Relaxed structures from a DFT study of the Pt vacancy at the 1/2⟨110⟩ 60° dislocation in Pt (Fm-3m)

They can include metastable forms and reference structures, such as a clean host or a free molecule. Learned potentials proposed many of the starting structures, and made any amorphous part.

The defect in the dipole's cell (Pt629), relaxed in PBEsol with the first 423 atoms held:
629
Lattice="42.2779 0 -0.6929 1.1936 27.1104 0.6847 0 0 8.3149" pbc="T T T"
Pt 40.86 10.074 -0.264
Pt 42.398 12.442 -0.335
Pt 39.259 14.587 -0.259
Pt 14.929 1.365 -0.198
Pt 39.349 7.726 -0.17
Pt 36.134 9.88 -0.16
Pt 37.696 12.225 -0.211
Pt 41.211 3.319 -0.053
Pt 37.839 5.403 -0.083
Pt 34.557 14.402 -0.139
Pt 34.724 0.798 -0.013
Pt 39.685 1.034 0.012
Pt 36.293 3.096 -0.031
Pt 32.961 19.008 -0.016
Pt 28.44 18.987 0.079
Pt 30.981 21.285 0.077
Pt 6.497 8.136 0.16
Pt 23.827 19.183 0.162
Pt 19.104 19.406 0.208
Pt 25.807 21.382 0.175
Pt 20.867 21.591 0.25
Pt 27.601 23.53 0.167
Pt 3.283 10.302 0.276
Pt 32.673 23.462 0.268
Pt 22.611 23.738 0.27
Pt 1.832 7.935 0.397
Pt 3.902 3.552 0.641
Pt 0.425 5.613 0.55
Pt 34.325 25.638 0.584
Pt 2.385 1.282 0.67
Pt 5.384 5.79 0.67
Pt 7.409 1.505 0.841
Pt 36.349 21.351 0.757
Pt 37.831 23.591 0.782
Pt 42.799 23.824 0.782
Pt 39.347 25.862 0.753
Pt 41.306 21.53 0.872
Pt 39.896 19.208 1.022
Pt 40.049 12.33 1.115
Pt 41.607 14.702 1.062
Pt 38.444 16.842 1.143
Pt 12.444 1.446 1.191
Pt 9.064 3.68 1.159
Pt 41.734 7.829 1.162
Pt 38.498 9.97 1.181
Pt 35.341 12.139 1.224
Pt 36.91 14.479 1.191
Pt 14.135 3.605 1.255
Pt 40.266 5.507 1.277
Pt 10.762 5.854 1.346
Pt 36.963 7.631 1.253
Pt 13.284 8.148 1.343
Pt 33.757 16.672 1.294
Pt 35.228 19.006 1.259
Pt 37.2 0.908 1.405
Pt 42.171 1.156 1.377
Pt 38.747 3.204 1.353
Pt 8.763 8.133 1.436
Pt 30.706 18.963 1.42
Pt 2.049 26.11 1.411
Pt 7.009 26.345 1.436
Pt 10.299 10.499 1.458
Pt 11.866 12.784 1.473
Pt 13.451 15.044 1.499
Pt 8.742 15.061 1.545
Pt 15.062 17.283 1.539
Pt 10.327 17.362 1.539
Pt 26.149 19.072 1.509
Pt 7.154 19.589 1.536
Pt 28.346 21.308 1.51
Pt 3.893 21.74 1.505
Pt 8.726 21.892 1.52
Pt 30.121 23.47 1.534
Pt 5.439 24.047 1.453
Pt 5.625 10.413 1.583
Pt 7.17 12.741 1.56
Pt 4.032 14.919 1.631
Pt 5.595 17.263 1.58
Pt 21.477 19.298 1.577
Pt 2.381 19.417 1.591
Pt 16.719 19.502 1.596
Pt 11.931 19.631 1.558
Pt 33.658 21.317 1.557
Pt 23.322 21.483 1.603
Pt 13.566 21.857 1.617
Pt 25.098 23.625 1.606
Pt 10.327 24.161 1.561
Pt 4.186 8.041 1.68
Pt 0.937 10.184 1.742
Pt 2.468 12.557 1.679
Pt 0.869 17.07 1.684
Pt 18.426 21.693 1.653
Pt 20.14 23.853 1.695
Pt 15.229 24.049 1.711
Pt 11.971 26.372 1.709
Pt 16.908 26.219 1.792
Pt 2.878 5.714 1.933
Pt 1.406 3.435 2.005
Pt 35.275 23.471 2.022
Pt 4.893 1.414 2.082
Pt 36.84 25.73 2.113
Pt 41.839 25.987 2.124
Pt 6.46 3.672 2.175
Pt 40.326 23.708 2.189
Pt 42.273 19.314 2.337
Pt 38.853 21.428 2.261
Pt 42.398 12.442 2.437
Pt 40.791 16.959 2.449
Pt 9.943 1.492 2.474
Pt 40.859 10.074 2.507
Pt 39.259 14.587 2.513
Pt 37.541 19.102 2.509
Pt 14.929 1.365 2.573
Pt 8.079 5.824 2.644
Pt 39.349 7.726 2.602
Pt 36.134 9.88 2.612
Pt 37.696 12.225 2.561
Pt 34.557 14.402 2.632
Pt 36.102 16.73 2.608
Pt 36.293 3.096 2.741
Pt 41.211 3.319 2.719
Pt 11.615 3.668 2.662
Pt 37.839 5.403 2.688
Pt 13.394 5.828 2.683
Pt 34.724 0.798 2.759
Pt 39.685 1.034 2.783
Pt 11.017 8.177 2.773
Pt 12.629 10.482 2.798
Pt 14.214 12.732 2.826
Pt 32.961 19.008 2.756
Pt 30.98 21.285 2.848
Pt 2.986 23.939 2.84
Pt 4.534 26.236 2.789
Pt 6.497 8.136 2.932
Pt 7.97 10.47 2.898
Pt 9.519 12.784 2.899
Pt 15.803 14.967 2.87
Pt 11.096 15.078 2.904
Pt 17.423 17.193 2.923
Pt 7.96 17.331 2.938
Pt 12.695 17.344 2.923
Pt 28.44 18.987 2.851
Pt 23.827 19.183 2.934
Pt 4.767 19.512 2.939
Pt 9.541 19.634 2.925
Pt 25.807 21.382 2.947
Pt 1.466 21.637 2.916
Pt 6.312 21.83 2.886
Pt 11.142 21.902 2.95
Pt 27.601 23.53 2.939
Pt 7.883 24.131 2.87
Pt 9.486 26.403 2.935
Pt 3.283 10.302 3.048
Pt 4.817 12.664 3.001
Pt 6.387 15.004 2.968
Pt 3.231 17.173 3.01
Pt 19.104 19.406 2.98
Pt 14.325 19.58 2.967
Pt 20.867 21.591 3.021
Pt 15.994 21.783 3.035
Pt 32.672 23.462 3.04
Pt 22.611 23.738 3.042
Pt 12.779 24.121 3.044
Pt 1.679 14.814 3.077
Pt 17.681 23.958 3.103
Pt 1.832 7.935 3.169
Pt 14.443 26.308 3.173
Pt 0.425 5.613 3.322
Pt 2.385 1.282 3.441
Pt 3.902 3.552 3.412
Pt 5.385 5.79 3.442
Pt 34.325 25.638 3.356
Pt 36.348 21.351 3.529
Pt 39.347 25.862 3.524
Pt 7.409 1.505 3.613
Pt 41.306 21.53 3.643
Pt 37.831 23.591 3.554
Pt 42.799 23.824 3.553
Pt 41.607 14.702 3.833
Pt 39.896 19.208 3.794
Pt 9.064 3.68 3.931
Pt 41.734 7.829 3.933
Pt 40.049 12.33 3.886
Pt 38.444 16.842 3.915
Pt 12.444 1.446 3.963
Pt 14.135 3.605 4.027
Pt 40.266 5.507 4.048
Pt 36.963 7.631 4.025
Pt 38.498 9.97 3.953
Pt 35.341 12.139 3.996
Pt 36.91 14.479 3.962
Pt 35.228 19.006 4.031
Pt 42.171 1.156 4.149
Pt 38.747 3.204 4.125
Pt 10.763 5.854 4.118
Pt 13.284 8.148 4.114
Pt 33.757 16.672 4.065
Pt 37.2 0.908 4.177
Pt 8.763 8.133 4.208
Pt 10.299 10.499 4.23
Pt 11.866 12.784 4.245
Pt 30.706 18.963 4.192
Pt 5.439 24.047 4.225
Pt 2.049 26.11 4.182
Pt 7.009 26.345 4.208
Pt 7.17 12.741 4.331
Pt 13.451 15.044 4.271
Pt 8.742 15.061 4.316
Pt 15.062 17.283 4.311
Pt 10.327 17.362 4.311
Pt 26.149 19.072 4.281
Pt 21.477 19.298 4.349
Pt 7.153 19.589 4.308
Pt 11.931 19.631 4.33
Pt 28.345 21.308 4.282
Pt 33.657 21.317 4.329
Pt 3.893 21.74 4.277
Pt 8.726 21.892 4.292
Pt 30.12 23.47 4.306
Pt 10.327 24.161 4.332
Pt 5.625 10.413 4.355
Pt 2.468 12.557 4.45
Pt 4.032 14.919 4.403
Pt 5.595 17.263 4.352
Pt 2.381 19.417 4.362
Pt 16.719 19.502 4.367
Pt 23.322 21.483 4.375
Pt 18.426 21.693 4.425
Pt 13.566 21.857 4.389
Pt 25.097 23.625 4.377
Pt 4.186 8.041 4.452
Pt 0.937 10.184 4.514
Pt 0.869 17.07 4.456
Pt 20.14 23.853 4.467
Pt 15.229 24.049 4.482
Pt 11.971 26.372 4.48
Pt 16.908 26.219 4.564
Pt 2.878 5.714 4.705
Pt 1.406 3.435 4.777
Pt 35.275 23.471 4.794
Pt 4.894 1.414 4.854
Pt 6.46 3.672 4.947
Pt 36.84 25.729 4.884
Pt 41.839 25.987 4.895
Pt 38.853 21.428 5.033
Pt 40.325 23.708 4.96
Pt 42.273 19.314 5.109
Pt 9.943 1.492 5.246
Pt 42.398 12.442 5.208
Pt 40.791 16.959 5.22
Pt 14.929 1.365 5.345
Pt 40.859 10.074 5.279
Pt 37.696 12.225 5.332
Pt 39.259 14.587 5.284
Pt 37.541 19.102 5.281
Pt 11.615 3.668 5.433
Pt 8.079 5.824 5.416
Pt 39.349 7.726 5.373
Pt 36.134 9.88 5.384
Pt 34.557 14.402 5.404
Pt 36.102 16.73 5.38
Pt 34.724 0.798 5.53
Pt 36.293 3.096 5.513
Pt 41.211 3.319 5.491
Pt 37.839 5.403 5.46
Pt 13.394 5.828 5.455
Pt 11.017 8.177 5.545
Pt 32.961 19.008 5.528
Pt 39.685 1.034 5.555
Pt 12.629 10.482 5.569
Pt 14.214 12.732 5.597
Pt 15.803 14.967 5.641
Pt 28.44 18.987 5.622
Pt 30.98 21.285 5.62
Pt 2.986 23.939 5.612
Pt 7.883 24.131 5.642
Pt 4.534 26.236 5.56
Pt 6.497 8.136 5.703
Pt 7.97 10.47 5.67
Pt 9.519 12.784 5.67
Pt 6.387 15.004 5.739
Pt 11.096 15.078 5.675
Pt 17.423 17.193 5.695
Pt 7.96 17.331 5.71
Pt 12.695 17.344 5.695
Pt 23.827 19.183 5.705
Pt 4.767 19.512 5.711
Pt 9.541 19.634 5.697
Pt 14.325 19.58 5.739
Pt 25.806 21.382 5.718
Pt 1.465 21.637 5.688
Pt 6.312 21.83 5.658
Pt 11.142 21.902 5.722
Pt 27.6 23.529 5.711
Pt 9.486 26.403 5.706
Pt 3.283 10.302 5.819
Pt 4.817 12.664 5.772
Pt 1.679 14.814 5.848
Pt 3.231 17.173 5.782
Pt 19.104 19.406 5.751
Pt 20.867 21.591 5.793
Pt 15.994 21.783 5.807
Pt 32.672 23.462 5.812
Pt 22.61 23.738 5.813
Pt 12.779 24.121 5.815
Pt 1.832 7.935 5.94
Pt 17.68 23.958 5.875
Pt 14.443 26.308 5.944
Pt 0.425 5.613 6.093
Pt 34.325 25.638 6.127
Pt 2.385 1.282 6.213
Pt 3.902 3.552 6.184
Pt 5.385 5.79 6.213
Pt 36.348 21.351 6.3
Pt 37.831 23.591 6.326
Pt 42.799 23.824 6.325
Pt 39.347 25.862 6.296
Pt 7.409 1.505 6.384
Pt 41.306 21.53 6.415
Pt 41.607 14.702 6.605
Pt 39.896 19.208 6.565
Pt 12.444 1.446 6.735
Pt 9.064 3.68 6.702
Pt 41.734 7.829 6.705
Pt 38.498 9.97 6.725
Pt 40.049 12.33 6.658
Pt 36.91 14.479 6.734
Pt 38.444 16.842 6.686
Pt 14.135 3.605 6.798
Pt 40.266 5.507 6.82
Pt 36.963 7.631 6.797
Pt 35.341 12.139 6.768
Pt 33.757 16.672 6.837
Pt 35.228 19.006 6.802
Pt 37.2 0.908 6.948
Pt 42.171 1.156 6.921
Pt 38.747 3.204 6.897
Pt 10.762 5.854 6.889
Pt 13.284 8.148 6.886
Pt 8.763 8.133 6.98
Pt 10.299 10.499 7.002
Pt 11.866 12.784 7.017
Pt 13.451 15.044 7.042
Pt 30.706 18.962 6.963
Pt 3.893 21.74 7.048
Pt 5.439 24.047 6.996
Pt 2.049 26.11 6.954
Pt 7.009 26.345 6.979
Pt 5.625 10.413 7.126
Pt 7.17 12.741 7.103
Pt 8.742 15.061 7.088
Pt 5.595 17.263 7.123
Pt 15.062 17.283 7.083
Pt 10.327 17.362 7.083
Pt 26.149 19.072 7.053
Pt 21.477 19.298 7.12
Pt 2.381 19.417 7.134
Pt 16.719 19.502 7.139
Pt 7.153 19.589 7.08
Pt 11.931 19.631 7.101
Pt 28.345 21.308 7.054
Pt 33.657 21.317 7.101
Pt 23.322 21.483 7.147
Pt 8.726 21.892 7.063
Pt 30.12 23.47 7.078
Pt 25.097 23.625 7.149
Pt 10.327 24.161 7.104
Pt 4.186 8.041 7.224
Pt 2.468 12.557 7.222
Pt 4.032 14.919 7.174
Pt 0.869 17.07 7.227
Pt 18.426 21.693 7.196
Pt 13.566 21.857 7.16
Pt 20.14 23.853 7.239
Pt 0.937 10.184 7.286
Pt 15.229 24.049 7.254
Pt 16.908 26.219 7.336
Pt 11.971 26.372 7.252
Pt 1.406 3.435 7.549
Pt 2.878 5.714 7.477
Pt 4.893 1.414 7.625
Pt 35.275 23.471 7.566
Pt 6.46 3.672 7.718
Pt 40.325 23.708 7.732
Pt 36.84 25.729 7.656
Pt 41.839 25.987 7.667
Pt 38.853 21.428 7.804
Pt 42.273 19.314 7.88
Pt 9.943 1.492 8.018
Pt 40.791 16.959 7.992
Pt 37.541 19.102 8.053
Pt 11.615 3.668 8.205
Pt 8.079 5.824 8.187
Pt 13.393 5.828 8.227
Pt 36.102 16.73 8.152
Pt 11.017 8.177 8.317
Pt 12.629 10.482 8.341
Pt 4.533 26.236 8.332
Pt 7.97 10.47 8.442
Pt 14.214 12.732 8.369
Pt 9.519 12.784 8.442
Pt 15.803 14.967 8.413
Pt 11.096 15.078 8.447
Pt 6.312 21.83 8.429
Pt 2.986 23.939 8.384
Pt 7.883 24.131 8.414
Pt 4.817 12.664 8.544
Pt 6.387 15.004 8.511
Pt 17.423 17.193 8.467
Pt 7.96 17.331 8.482
Pt 12.695 17.344 8.467
Pt 4.767 19.512 8.483
Pt 9.541 19.634 8.468
Pt 14.325 19.58 8.511
Pt 1.465 21.637 8.46
Pt 11.142 21.902 8.493
Pt 9.485 26.403 8.478
Pt 1.679 14.814 8.62
Pt 3.231 17.173 8.554
Pt 15.994 21.783 8.578
Pt 17.68 23.958 8.647
Pt 12.779 24.121 8.587
Pt 14.443 26.308 8.716
Pt 24.827 0.921 -0.365
Pt 29.757 0.772 -0.284
Pt 19.891 1.144 -0.291
Pt 26.5 3.095 -0.285
Pt 21.603 3.288 -0.267
Pt 28.135 5.303 -0.183
Pt 23.317 5.457 -0.213
Pt 31.396 2.985 -0.137
Pt 32.999 5.251 -0.095
Pt 29.789 7.51 -0.135
Pt 25.009 7.638 -0.097
Pt 34.573 7.553 -0.114
Pt 26.658 9.84 -0.114
Pt 31.395 9.776 -0.115
Pt 28.274 12.085 -0.078
Pt 32.983 12.078 -0.123
Pt 23.581 12.262 -0.052
Pt 29.859 14.351 -0.052
Pt 25.169 14.485 0.011
Pt 31.427 16.64 -0.038
Pt 20.493 14.737 0.061
Pt 26.766 16.721 0.053
Pt 22.112 16.961 0.12
Pt 29.289 25.695 0.231
Pt 24.328 25.877 0.28
Pt 19.377 26.113 0.376
Pt 27.287 0.835 1.027
Pt 22.366 1.028 1.05
Pt 17.411 1.261 1.143
Pt 24.058 3.201 1.104
Pt 28.939 3.028 1.153
Pt 19.134 3.401 1.154
Pt 30.575 5.244 1.246
Pt 25.717 5.406 1.199
Pt 20.9 5.555 1.181
Pt 15.937 5.752 1.247
Pt 22.678 7.726 1.243
Pt 32.244 0.742 1.261
Pt 33.844 3.012 1.325
Pt 35.417 5.312 1.309
Pt 32.181 7.506 1.273
Pt 27.34 7.56 1.261
Pt 17.907 7.949 1.263
Pt 29.011 9.782 1.274
Pt 33.764 9.809 1.256
Pt 24.322 9.87 1.296
Pt 19.625 10.164 1.297
Pt 25.922 12.128 1.322
Pt 30.628 12.055 1.289
Pt 32.208 14.355 1.293
Pt 14.96 10.406 1.367
Pt 21.244 12.382 1.355
Pt 16.561 12.636 1.41
Pt 27.509 14.392 1.366
Pt 22.831 14.604 1.424
Pt 29.094 16.653 1.395
Pt 18.151 14.859 1.466
Pt 24.441 16.83 1.477
Pt 19.773 17.082 1.527
Pt 26.806 25.773 1.622
Pt 31.79 25.65 1.722
Pt 21.852 25.995 1.715
Pt 24.827 0.93 2.407
Pt 29.758 0.772 2.487
Pt 19.89 1.142 2.48
Pt 26.491 3.117 2.493
Pt 21.6 3.283 2.503
Pt 31.394 2.986 2.635
Pt 16.645 3.511 2.588
Pt 28.143 5.295 2.582
Pt 23.356 5.497 2.551
Pt 18.434 5.655 2.591
Pt 29.768 7.507 2.638
Pt 20.28 7.837 2.618
Pt 26.629 9.788 2.65
Pt 32.983 12.078 2.648
Pt 32.999 5.25 2.676
Pt 34.573 7.552 2.658
Pt 15.579 8.06 2.684
Pt 31.388 9.772 2.655
Pt 21.968 10.032 2.661
Pt 17.29 10.293 2.716
Pt 28.276 12.087 2.693
Pt 23.584 12.236 2.719
Pt 29.859 14.352 2.719
Pt 31.426 16.638 2.734
Pt 18.905 12.512 2.767
Pt 25.168 14.471 2.779
Pt 20.493 14.735 2.832
Pt 26.765 16.718 2.824
Pt 22.112 16.958 2.891
Pt 29.29 25.694 3.004
Pt 24.329 25.878 3.051
Pt 19.379 26.115 3.147
Pt 27.287 0.836 3.793
Pt 22.365 1.027 3.822
Pt 17.411 1.261 3.916
Pt 28.941 3.028 3.927
Pt 24.056 3.203 3.87
Pt 19.133 3.4 3.925
Pt 25.715 5.416 3.908
Pt 20.898 5.554 3.945
Pt 32.244 0.742 4.032
Pt 30.575 5.245 4.02
Pt 15.936 5.752 4.018
Pt 32.181 7.506 4.04
Pt 27.348 7.558 3.972
Pt 22.687 7.723 3.953
Pt 17.907 7.948 4.029
Pt 29.012 9.781 4.037
Pt 33.764 9.809 4.026
Pt 24.321 9.882 4.007
Pt 33.845 3.012 4.096
Pt 35.417 5.312 4.081
Pt 19.625 10.164 4.072
Pt 14.96 10.406 4.14
Pt 25.921 12.132 4.086
Pt 30.628 12.055 4.06
Pt 21.245 12.382 4.128
Pt 27.508 14.391 4.138
Pt 32.208 14.355 4.065
Pt 16.561 12.636 4.181
Pt 22.831 14.605 4.191
Pt 18.151 14.86 4.237
Pt 29.094 16.652 4.167
Pt 24.441 16.832 4.246
Pt 19.773 17.082 4.298
Pt 26.805 25.774 4.393
Pt 31.79 25.65 4.494
Pt 21.851 25.994 4.488
Pt 24.826 0.923 5.176
Pt 29.757 0.772 5.258
Pt 19.89 1.143 5.251
Pt 26.499 3.098 5.265
Pt 21.602 3.287 5.275
Pt 28.135 5.304 5.349
Pt 23.317 5.455 5.315
Pt 25.012 7.631 5.3
Pt 31.397 2.985 5.407
Pt 16.643 3.51 5.359
Pt 32.999 5.251 5.447
Pt 18.421 5.652 5.362
Pt 29.791 7.51 5.414
Pt 34.573 7.553 5.431
Pt 20.261 7.835 5.391
Pt 26.657 9.837 5.414
Pt 31.396 9.776 5.425
Pt 21.977 10.032 5.426
Pt 32.984 12.079 5.419
Pt 15.58 8.06 5.457
Pt 17.29 10.293 5.487
Pt 28.273 12.084 5.463
Pt 23.581 12.263 5.494
Pt 18.904 12.515 5.538
Pt 29.859 14.35 5.489
Pt 31.426 16.64 5.505
Pt 25.168 14.487 5.551
Pt 20.493 14.737 5.602
Pt 26.766 16.722 5.595
Pt 22.112 16.96 5.664
Pt 29.289 25.693 5.776
Pt 24.327 25.877 5.823
Pt 19.376 26.113 5.919
Pt 27.289 0.832 6.566
Pt 22.363 1.026 6.593
Pt 24.057 3.186 6.644
Pt 17.412 1.261 6.687
Pt 28.943 3.031 6.698
Pt 19.13 3.398 6.697
Pt 25.719 5.382 6.714
Pt 20.877 5.55 6.721
Pt 32.244 0.742 6.804
Pt 30.574 5.242 6.791
Pt 15.928 5.75 6.79
Pt 32.186 7.507 6.815
Pt 27.375 7.568 6.774
Pt 22.654 7.722 6.756
Pt 17.904 7.948 6.803
Pt 29.026 9.788 6.813
Pt 33.768 9.812 6.799
Pt 24.318 9.915 6.807
Pt 19.628 10.168 6.842
Pt 30.628 12.058 6.832
Pt 32.207 14.355 6.837
Pt 33.845 3.012 6.868
Pt 35.417 5.312 6.852
Pt 14.96 10.408 6.911
Pt 25.922 12.156 6.862
Pt 21.243 12.384 6.899
Pt 27.511 14.396 6.909
Pt 29.095 16.652 6.938
Pt 16.561 12.636 6.952
Pt 22.83 14.613 6.966
Pt 18.151 14.86 7.009
Pt 24.441 16.838 7.02
Pt 19.773 17.083 7.07
Pt 26.805 25.771 7.164
Pt 31.79 25.651 7.266
Pt 21.85 25.995 7.259
Pt 16.643 3.51 8.131
Pt 18.422 5.652 8.136
Pt 20.259 7.835 8.157
Pt 15.58 8.06 8.226
Pt 21.978 10.031 8.21
Pt 17.29 10.293 8.259
Pt 18.903 12.514 8.31

The defect in the perfect supercell (Pt242), relaxed in PBEsol with the first 39 atoms held:
242
Lattice="21.6026 0 1.3858 12.0015 20.3671 1.3858 0 0 8.3149" pbc="T T T"
Pt 7.201 6.789 1.386
Pt 8.801 9.052 1.386
Pt 8.001 4.526 2.772
Pt 9.601 6.789 2.772
Pt 6.401 9.052 2.772
Pt 11.201 9.052 2.772
Pt 25.603 9.052 2.772
Pt 17.602 11.315 2.772
Pt 22.403 11.315 2.772
Pt 19.202 13.578 2.772
Pt 20.803 15.841 2.772
Pt 7.201 6.789 4.157
Pt 8.801 9.052 4.157
Pt 20.002 11.315 4.157
Pt 21.603 13.578 4.157
Pt 8.001 4.526 5.543
Pt 9.601 6.789 5.543
Pt 6.401 9.052 5.543
Pt 11.201 9.052 5.543
Pt 25.603 9.052 5.543
Pt 17.602 11.315 5.543
Pt 22.403 11.315 5.543
Pt 19.202 13.578 5.543
Pt 20.803 15.841 5.543
Pt 7.201 6.789 6.929
Pt 8.801 9.052 6.929
Pt 20.002 11.315 6.929
Pt 21.603 13.578 6.929
Pt 8.001 4.526 8.315
Pt 9.601 6.789 8.315
Pt 6.401 9.052 8.315
Pt 11.201 9.052 8.315
Pt 25.603 9.052 8.315
Pt 17.602 11.315 8.315
Pt 22.403 11.315 8.315
Pt 19.202 13.578 8.315
Pt 20.803 15.841 8.315
Pt 20.002 11.315 9.701
Pt 21.603 13.578 9.701
Pt 2.392 0 1.382
Pt 7.198 0 1.385
Pt 12.001 0 1.386
Pt 18.418 2.238 1.382
Pt 3.992 2.261 1.386
Pt 8.801 2.263 1.385
Pt 13.613 2.259 1.384
Pt 5.596 4.523 1.386
Pt 10.404 4.524 1.385
Pt 15.21 4.514 1.385
Pt 12.003 6.786 1.386
Pt 16.803 6.788 1.386
Pt 13.602 9.051 1.386
Pt 10.4 11.315 1.385
Pt 15.202 11.316 1.386
Pt 12.001 13.579 1.385
Pt 13.594 15.853 1.385
Pt 4.793 0 2.774
Pt 9.601 -0.001 2.771
Pt 14.408 0.001 2.768
Pt 19.203 0.002 2.84
Pt 1.572 2.25 2.774
Pt 16.028 2.244 2.775
Pt 20.792 2.249 2.778
Pt 6.395 2.262 2.772
Pt 11.204 2.261 2.772
Pt 3.193 4.52 2.771
Pt 12.808 4.521 2.77
Pt 17.605 4.519 2.768
Pt 22.396 4.517 2.773
Pt 4.8 6.787 2.771
Pt 14.405 6.785 2.772
Pt 19.203 6.78 2.774
Pt 24 6.785 2.772
Pt 16.004 9.049 2.772
Pt 20.802 9.048 2.773
Pt 8.001 11.319 2.771
Pt 12.801 11.317 2.77
Pt 27.204 11.317 2.771
Pt 9.601 13.586 2.772
Pt 14.399 13.581 2.772
Pt 24.005 13.581 2.772
Pt 28.805 13.584 2.77
Pt 11.198 15.849 2.768
Pt 15.995 15.846 2.771
Pt 25.609 15.845 2.771
Pt 30.407 15.852 2.77
Pt 12.776 18.123 2.775
Pt 17.598 18.105 2.771
Pt 22.403 18.104 2.771
Pt 27.213 18.112 2.77
Pt 31.988 18.13 2.77
Pt 28.833 20.362 2.77
Pt 2.368 -0.002 4.156
Pt 7.199 0 4.158
Pt 12.009 0 4.16
Pt 16.862 0.001 4.185
Pt 21.541 0 4.184
Pt 18.421 2.206 4.183
Pt 3.982 2.256 4.157
Pt 8.799 2.262 4.156
Pt 13.612 2.257 4.155
Pt 5.595 4.523 4.157
Pt 10.404 4.524 4.157
Pt 15.211 4.516 4.156
Pt 19.999 4.495 4.162
Pt 12.004 6.787 4.157
Pt 16.805 6.781 4.161
Pt 21.599 6.781 4.158
Pt 18.403 9.046 4.16
Pt 13.602 9.053 4.156
Pt 23.201 9.051 4.157
Pt 10.4 11.321 4.158
Pt 15.202 11.314 4.157
Pt 24.803 11.316 4.157
Pt 11.999 13.585 4.16
Pt 16.799 13.58 4.157
Pt 26.406 13.581 4.157
Pt 18.399 15.841 4.157
Pt 23.207 15.845 4.157
Pt 13.592 15.851 4.156
Pt 28.009 15.85 4.158
Pt 15.191 18.111 4.156
Pt 20.001 18.104 4.157
Pt 24.811 18.107 4.158
Pt 29.614 18.12 4.163
Pt 4.793 0 5.54
Pt 9.603 0.001 5.543
Pt 14.432 0.002 5.542
Pt 1.571 2.249 5.538
Pt 16.019 2.249 5.541
Pt 20.757 2.2 5.542
Pt 6.395 2.262 5.542
Pt 11.205 2.262 5.542
Pt 3.194 4.521 5.543
Pt 12.809 4.521 5.542
Pt 17.61 4.495 5.543
Pt 22.399 4.521 5.543
Pt 4.8 6.787 5.543
Pt 14.403 6.784 5.543
Pt 19.203 6.769 5.545
Pt 24.002 6.789 5.543
Pt 16.002 9.049 5.544
Pt 20.801 9.047 5.544
Pt 8.002 11.32 5.542
Pt 12.801 11.318 5.543
Pt 27.204 11.316 5.543
Pt 9.6 13.598 5.542
Pt 14.399 13.582 5.543
Pt 24.003 13.581 5.543
Pt 28.807 13.586 5.542
Pt 15.994 15.846 5.543
Pt 25.61 15.848 5.543
Pt 11.192 15.872 5.542
Pt 30.406 15.873 5.546
Pt 12.783 18.118 5.541
Pt 17.599 18.105 5.543
Pt 22.407 18.106 5.544
Pt 27.231 18.118 5.546
Pt 31.984 18.162 5.571
Pt 2.393 -0.001 6.93
Pt 7.201 0.001 6.929
Pt 12.009 0.001 6.926
Pt 16.861 0 6.897
Pt 21.541 -0.001 6.896
Pt 18.421 2.205 6.895
Pt 3.992 2.261 6.927
Pt 8.802 2.264 6.928
Pt 13.612 2.257 6.929
Pt 5.597 4.523 6.928
Pt 10.405 4.525 6.928
Pt 15.211 4.517 6.929
Pt 20 4.495 6.925
Pt 12.003 6.787 6.929
Pt 16.804 6.782 6.928
Pt 21.599 6.781 6.929
Pt 18.403 9.046 6.929
Pt 13.602 9.053 6.929
Pt 23.202 9.053 6.929
Pt 10.401 11.321 6.928
Pt 15.203 11.314 6.93
Pt 24.805 11.318 6.928
Pt 11.998 13.586 6.926
Pt 16.8 13.58 6.929
Pt 26.404 13.579 6.928
Pt 13.592 15.85 6.93
Pt 18.4 15.842 6.928
Pt 23.208 15.845 6.929
Pt 28.006 15.845 6.928
Pt 15.191 18.109 6.928
Pt 20.004 18.104 6.929
Pt 24.821 18.111 6.929
Pt 29.646 18.166 6.926
Pt 19.202 0 8.24
Pt 4.801 0.001 8.314
Pt 9.604 0.001 8.315
Pt 14.409 -0.001 8.316
Pt 16.028 2.244 8.306
Pt 20.791 2.248 8.304
Pt 1.59 2.255 8.313
Pt 6.4 2.264 8.314
Pt 11.206 2.262 8.313
Pt 3.195 4.522 8.314
Pt 12.808 4.521 8.314
Pt 17.606 4.519 8.316
Pt 22.397 4.518 8.313
Pt 4.798 6.787 8.315
Pt 14.404 6.785 8.315
Pt 19.203 6.781 8.315
Pt 24.001 6.787 8.314
Pt 16.003 9.049 8.316
Pt 20.802 9.048 8.315
Pt 8.002 11.319 8.313
Pt 12.801 11.317 8.315
Pt 27.205 11.316 8.315
Pt 9.601 13.586 8.313
Pt 14.399 13.581 8.314
Pt 24.004 13.581 8.316
Pt 28.808 13.586 8.314
Pt 11.198 15.849 8.317
Pt 15.995 15.845 8.315
Pt 25.61 15.848 8.314
Pt 30.406 15.872 8.309
Pt 12.776 18.123 8.307
Pt 17.599 18.106 8.313
Pt 22.408 18.106 8.314
Pt 27.23 18.116 8.31
Pt 31.983 18.162 8.283
Pt 21.574 0.006 9.697
Pt 19.999 4.515 9.7
Pt 21.601 6.783 9.701
Pt 18.404 9.051 9.702
Pt 23.202 9.05 9.701
Pt 24.803 11.316 9.7
Pt 16.8 13.581 9.701
Pt 26.406 13.582 9.699
Pt 18.4 15.843 9.7
Pt 23.206 15.844 9.7
Pt 28.01 15.85 9.699
Pt 15.191 18.108 9.699
Pt 20.002 18.105 9.7
Pt 24.81 18.108 9.699
Pt 29.613 18.119 9.69
